HSE06 gives the (211) clathrate-I silicon surface (outermost layer a half-occupied layer of Si, subsurface a half-occupied layer of Si, a half-occupied layer of Si and Si, from the bulk band edges) an ionization energy of 5.91 eV. In the lab, Si (Fd-3m) shows an ionisation energy of 5.1 eV (sum of gap and electron affinity).
r²SCAN predicts that the (010) surface of triclinic barium pyrovanadate (Ba₂V₂O₇) (P1̄, No. 2) (outermost layer O, subsurface VO, from the bulk band edges) has an ionization energy of 7.15 eV.
r²SCAN predicts that the (01-12) surface of CaMg3(CO3)4 (R32) (ending in half a plane of O over MgC, half a plane of O and O, from the bulk band edges) has an ionization energy of 6.65 eV.
r²SCAN gives the (101̄) monoclinic CuCo₃(PO₄)₄ surface (Pm, No. 6) (outermost layer 2 O, subsurface O and Co, from the bulk band edges) an ionization energy of 8.39 eV.
r²SCAN predicts that the (100) beta-potassium chromate surface (outermost layer K, subsurface 3 O, Cr and KO, from the bulk band edges) has an ionization energy of 6.61 eV.
r²SCAN gives the (011̄5) rhombohedral GdCuO₂ surface (R3̄m, No. 166) (outermost layer a half-occupied layer of GdO₂, subsurface Cu, from the bulk band edges) an ionization energy of 5.20 eV.
HSE06 gives the (110) surface of half-Heusler ErAuSn (F-43m) (ending in ErAuSn over ErAuSn, from the bulk band edges) (remark: 4f levels left out) an ionization energy of 4.06 eV.
HSE06 gives the (100) cubic Ba₄O₃ surface (P4̄3m, No. 215) (outermost layer a half-occupied layer of O, subsurface 2 Ba, from the bulk band edges) an ionization energy of 2.48 eV.
HSE06 gives the (110) surface of HfTiO4 (Cmmm) (ending in O over Ti, from the bulk band edges) an ionization energy of 8.53 eV.
r2SCAN+rVV10 gives the (20-1) surface of CdZnTeSe (Cc) (ending in ZnTe over CdSe, from the bulk band edges) an ionization energy of 5.61 eV.
r2SCAN+rVV10 predicts that the (100) tetragonal RbNaS surface (P4/nmm, No. 129) (outermost layer RbNaS, subsurface RbNaS, from the bulk band edges) has an ionization energy of 4.00 eV.
HSE06 gives the (010) α-lanthanum metaborate surface (outermost layer 2 B, subsurface 2 O, from the bulk band edges) an ionization energy of 8.23 eV.